Simulation summary

r2SCAN run on diffusion of the Sc vacancy along the Σ11 (113)[1-10] symmetric tilt grain boundary in L12 Al3Sc (remark: not checked against measurements) finished: segregation energy relative to the same defect in bulk Al₃Sc (negative = favourable) = -0.63 eV